Simulation summary

1. rutile tin dioxide, interstitial Ca diffusion, +2 charge state: CCSD(T) embedded in RPA+ (remark: this method missed its lab check) migration barrier (along [0 0 1]) 0.26 eV
2. Al2O3, He migration by the interstitial mechanism, corundum, charge 0: RPA+ on r2SCAN's orbitals (remark: this method missed its lab check) migration barrier (in all three dimensions) 2.39 eV
3. bismuth oxysulfide (Pnnm, No. 58), V_{O} migration, ion charge: -2, path: the easiest: r2SCAN on a learned potential's paths migration barrier 0.50 eV
4. 4H-silicon carbide, interstitial Al diffusion, +3 charge state: CCSD(T) embedded in RPA+ (remark: this method missed its lab check) migration barrier (within the (0 0 1) plane) 2.47 eV